Computed values

Calculations on Li incorporated on the Ti sublattice (Li_Ti) in TiRu (No. 221) with DFT-r2SCAN yield a Li Bader charge of 0.84 e, a local magnetic moment on Li of 0 μB, a defect relaxation volume of -3.4 Å3, a minimum Li-Ru distance of 2.69 Å and a minimum Li-Ti distance of 2.99 Å.

With DFT-r2SCAN, we obtain for the complex formed by Zr incorporated on the Ga sublattice and Li incorporated on the Ga sublattice (Zr_Ga–Li_Ga) in monoclinic Ga2O3 (charge -1, on the Ga site with 6 O at 1.94 to 2.07 Å, atom: Li with 6 O at 1.95 to 2.36 Å, part of the defect) a Li Bader charge q (ground state) of 0.87 e.